Task: estimate the r2SCAN meta-GGA result for a (10-10)-cut slab of AlCu2 (around 11 Å thick, {211} surface in the parent cubic setting, substitutional Ag on the outermost Al sites).
Answer: work function φ 4.32 eV

Q: What does GGA-PBEsol give for a neutral Cu interstitial in Cd4Zn3Te7 [Imm2] (28-atom cell) (remark: doubtful: the moment doesn't fit the electron count, so bands are partly filled on this k-mesh)?
A: The total spin magnetic moment of the cell is 0.704 μB and the largest single-site spin moment (m_max) is 0.130 μB.

Q: What does optB88-vdW give for Pb substituting for Bi in PdSn6Bi2 [P31m] (1 in 6) (remark: doubtful: it includes the strain energy of another functional's geometry)?
A: The energy of substitution is -0.10 eV.

Task: estimate the optB88-vdW result for a P-on-Pb substitution in rock-salt PbSe (substituted fraction x = 1/16) (remark: doubtful: it includes the strain energy of another functional's geometry).
Answer: energy of substitution 2.51 eV

Task: estimate the GGA-PBEsol result for the (110) surface of BaYIn2 [P4/mmm] (13.8 Å film).
Answer: electronic density of states near the Fermi level (within about 0.2 eV) 0.799 states/eV per atom

Q: What does HSE06+D3(BJ) give for AgCu3N4C4O4 [P-1, no. 2]?
A: The median optical transition energy is 6.256 eV.

Task: estimate the GGA-PBEsol result for the FeB2 (10-10) surface [P6_3/mmc, no. 194] (9.6 Å thick).
Answer: total magnetic moment per atom 0.07 Bohr magnetons per atom

Task: estimate the HSE06 hybrid DFT result for Ni3PtSc4 [R-3m, no. 166].
Answer: theoretical Eg 0.00 eV

Q: What does GGA-PBEsol give for the Ba2HgSbBi (100) surface [Cmc2_1, no. 36] (4.9 Å thick)?
A: The electron affinity χ is 1.74 eV.

Q: What does DFT-LDA give for HfZr2Ru3Co3Al3 [Imm2]?
A: The electronic density of states near the Fermi level (within about 0.4 eV) is 0.306 states/eV per atom.

Q: What does HSE06 hybrid DFT give for a neutral Hf-site vacancy in Ni4TiHf2Si4 [Immm, no. 71] (supercell size: 33 atoms, reference: pure elements) (remark: doubtful: it includes the strain energy of another functional's geometry)?
A: The E_f is 4.73 eV.

Task: estimate the r2SCAN meta-GGA result for NiIr2O6 [P4_2/mnm, no. 136].
Answer: electronic density of states near the Fermi level (within about 0.4 eV) 0.506 states/eV per atom, electron spin polarization in an energy window around EF 22.57 % and largest single-site spin moment (m_max) 1.434 μB